DFT results

amorphous SiO2 with 4.1 OH per nm², N atom (in NH2; bonded to 2 H, and to O of the surface; accepting an H bond from O) of reacted NH (turned into NH2 (with H from the slab, on O)), coverage 0.69 per nm²; PBEsol ΔSCF on r²SCAN+rVV10 geometries (remark: not checked against measurements; one small patch, and a learned potential made the glass; the surface is metastable, as it has a lower form; other products may be lower); E_B(N 1s) − E_B(N 1s of N bonded to 3 H in gas-phase NH3) 1.49 eV
Ir(111) (clean surface), N atom (in C6H18N3Si; bonded to 2 C and Si) of reacted SiH(NMe2)3 (split into C6H18N3Si (on Ir) and H (on Ir)), coverage = 0.98/nm2; r²SCAN ΔSCF on r²SCAN+rVV10 geometries (remark: not checked against measurements; other products may be lower; the hole is probably overscreened in this small cell); N 1s XPS chemical shift vs. gas-phase SiH[N(CH3)2]3 (N bonded to 2 C and Si) after adding the surface's pre-adsorption work function 0.29 eV; final-state (screening) part of the N 1s shift (relative to N bonded to 2 C and Si in gaseous SiH(NMe2)3, after adding the adsorbate-free surface's work function) -1.77 eV
OH-terminated m-HfO2(-111) (terminal OH: 2.3 nm⁻², bridging OH: 2.3 nm⁻²), N atom (bonded to 2 C and Hf; accepting an H bond from O; one of 2 alike) of intact adsorbed HfCp(NMe2)3, coverage = 0.76/nm2; r²SCAN ΔSCF on r²SCAN+rVV10 geometries (remark: not checked against measurements); nitrogen 1s binding energy relative to that of N bonded to 2 C and one Hf in cyclopentadienyl tris(dimethylamino)hafnium vapour 0.15 eV; N 1s core-electron binding-energy shift excluding final-state screening, relative to N coordinated by 2 C and Hf in gas-phase HfCp(NMe₂)₃ 1.12 eV; final-state contribution to the N 1s core-level shift relative to N bonded to 2 C and Hf in gas-phase HfCp(NMe2)3 -0.97 eV
amorphous Si3N4 with 4.3 NH2 and 4.3 NH per nm², N atom (bonded to 2 C and Zr; one of 3 alike) of intact adsorbed Zr(NMe2)4, coverage 0.86 per nm²; PBEsol ΔSCF on r²SCAN+rVV10 geometries (remark: not checked against measurements; one small patch, and a learned potential made the glass; the surface is metastable, as it has a lower form; partly dissociated, with a bond stretched by over 18%; a bond of the surface opens); N 1s binding energy shift with respect to N bound to 2 C and one Zr in gas-phase TDMAZr -0.65 eV
α-GaN, complex of a F interstitial and a Ge dopant on a Ga site, charge 0, atom: N with 1 Ge at 1.92 Å and 3 Ga at 1.98 Å, 1.9 Å from the defect; HSE06 ΔSCF on r²SCAN geometries (remark: such values missed their lab check); N 1s XPS chemical shift relative to the defect-free host 0.42 eV
clean (10-10)-oriented AlN surface, N atom (in C6H18HfN3; bonded to 2 C and Hf, and to Al of the surface; one of 2 alike) of the adsorbed product of the step Hf(NMe2)4 → Hf(NMe2)3* + NMe2*, coverage = 1.08/nm2; r²SCAN ΔSCF on r²SCAN+rVV10 geometries (remark: not checked against measurements; the product may have lower forms); N 1s core-level shift with respect to N bound to 2 C and Hf in gas-phase Hf(NMe2)4 0.68 eV; initial-state contribution to the N 1s core-level shift relative to N bonded to 2 C and Hf in gas-phase Hf(NMe2)4 1.73 eV; N 1s final-state shift referenced to N bonded to 2 C and Hf in gaseous TDMAHf -1.05 eV
Ru(0001) fully covered with fcc-site H, N atom (in C5H9N2, which has no bond to the surface; bonded to 3 C; one of 2 alike) of reacted 1,3-dimethylimidazol-2-ylidene (turned into C5H9N2 (with H from the slab, with no bond to the surface)), coverage = 0.99/nm2; RPBE ΔSCF on r²SCAN+rVV10 geometries (remark: not checked against measurements; other products may be lower; a charge-transfer final state, so the main line may lie higher); core-level N 1s binding-energy shift (relative to N bonded to 3 C in gaseous IMe, after adding the adsorbate-free surface's work function) 0.86 eV
bare Mo(110), N atom (bonded to H and 2 C, and to Mo of the surface) of intact adsorbed imidazole, coverage 0.89 per nm²; RPBE ΔSCF on r²SCAN+rVV10 geometries (remark: not checked against measurements); core-level N 1s binding-energy shift (relative to N bonded to H and 2 C in gaseous imidazole, after adding the adsorbate-free surface's work function) -2.42 eV
clean (100)-oriented TiN surface, N atom (in C6H18HfN3; bonded to 2 C and Hf) of the adsorbed product of the step Hf(NMe2)4 → Hf(NMe2)3* + NMe2*, coverage = 0.86/nm2; PBEsol ΔSCF on r²SCAN+rVV10 geometries (remark: not checked against measurements; the program warned about the relaxation's electronic state; the product may have lower forms; the hole is probably overscreened in this small cell); N 1s XPS chemical shift vs. N bonded to 2 C and Hf in tetrakis(dimethylamido)hafnium vapor with the work function of the adsorbate-free surface added -1.03 eV
bare, unpassivated amorphous InGaZnO4, N atom (bonded to H and 2 C, and to Zn of the surface; donating an H bond to O) of intact adsorbed HNMe2, coverage = 0.86/nm2; HSE06 ΔSCF on r²SCAN+rVV10 geometries (remark: not checked against measurements; one small patch, and a learned potential made the glass); core-level N 1s binding-energy shift (relative to N bonded to H and 2 C in gaseous HNMe2) 1.35 eV
diamond cubic Si (Fd-3m, No. 227), complex of a substitutional Sn atom and a substitutional N atom, charge +1, atom: N with 3 Si at 1.96 Å and 1 Sn at 2.41 Å, part of the defect; r²SCAN ΔSCF (remark: such values missed their lab check; one k-point can split like atoms by about 0.3 eV; less sure, as charge may have moved towards the hole); N 1s XPS chemical shift vs. N on the Si site (q = -1) 1.72 eV; final-state screening term in ΔE_B(N 1s) relative to N_Si(q = -1) -0.36 eV
sinoite (Si2N2O), complex of an O-on-N antisite and a N-on-O antisite, charge -2, atom: N with 3 Si at 1.68 to 1.79 Å, 2.3 Å from the defect; r²SCAN ΔSCF (remark: such values missed their lab check); N 1s XPS chemical shift relative to the defect-free host -2.28 eV; N 1s initial-state CLS vs. defect-free bulk -2.11 eV; final-state contribution to the N 1s core-level shift relative to the perfect crystal -0.17 eV
clean (0001) face of Al2O3 in the alpha phase, N atom (in C4H12NSi; bonded to 2 C and Si, and to Al of the surface) of reacted SiH3(NEt2) (split into C4H12NSi (on Al and O) and H (on Al)), coverage = 0.73/nm2; r²SCAN ΔSCF on r²SCAN+rVV10 geometries (remark: not checked against measurements; other products may be lower); core-level N 1s binding-energy shift (relative to N bonded to 2 C and Si in gaseous SiH3(NEt2)) 0.49 eV; initial-state part of the N 1s shift (relative to N bonded to 2 C and Si in gaseous SiH3(NEt2)) 1.57 eV; final-state (screening) part of the N 1s shift (relative to N bonded to 2 C and Si in gaseous SiH3(NEt2)) -1.08 eV
4H-SiC(0001) surface with each topmost Si atom capped by one H atom, N atom (in N2, which has no bond to the surface; bonded to N; accepting an H bond from O; one of 2 alike) of reacted N2O (split into N2 (with no bond to the surface) and OH (with H from the slab, on Si)), coverage = 1.02/nm2; PBEsol ΔSCF on r²SCAN+rVV10 geometries (remark: not checked against measurements; other products may be lower; less sure, as electrons probably drifted into a level that the hole pulls down; a charge-transfer final state, so the main line may lie higher); N 1s core-level shift (CLS) from N bonded to N in the free N2O molecule -1.19 eV
Si3N4/Si(001), N atom (bonded to 3 Si at 1.68 to 1.87 Å; 0.0 Å from the defect's centre; 0.7 Å into the Si from the interface) at an N dangling bond (backed by two Si) (charge +1; 0.7 Å into the Si from the interface) in a stack; r²SCAN ΔSCF on HSE06 geometries (remark: atoms' shifts narrowly missed their lab check; one small model of the interface; includes this model's interface dipole); core-level shift (CLS) of N 1s from its mean binding energy inside the pristine (defect-free) amorphous Si3N4 0.32 eV
pristine NiSi(010) in the Pnma setting with b as the smallest lattice parameter, N atom (bonded to 2 H and C) of intact adsorbed aniline, coverage = 0.89/nm2; r²SCAN ΔSCF on r²SCAN+rVV10 geometries (remark: not checked against measurements; the thin slab distorts; the surface is metastable, as it has a lower form); core-level N 1s binding-energy shift (relative to N bonded to 2 H and C in gaseous aniline, after adding the adsorbate-free surface's work function) -0.55 eV; initial-state part of the N 1s shift (relative to N bonded to 2 H and C in gaseous aniline, after adding the adsorbate-free surface's work function) 2.27 eV; final-state (screening) part of the N 1s shift (relative to N bonded to 2 H and C in gaseous aniline, after adding the adsorbate-free surface's work function) -2.82 eV
surface-hydroxylated m-ZrO2(-111) (4.5 OH_br/nm²), N atom (in C6H18N3Zr; bonded to 2 C and Zr, and to Zr of the surface; one of 2 alike) of the adsorbed product of the step O-H* + Zr(NMe2)4 → O-Zr(NMe2)3* + HNMe2, coverage = 0.75/nm2; HSE06 ΔSCF on r²SCAN+rVV10 geometries (remark: not checked against measurements; the product may have lower forms); N 1s binding energy shift with respect to N bound to 2 C and one Zr in gas-phase TDMAZr -0.18 eV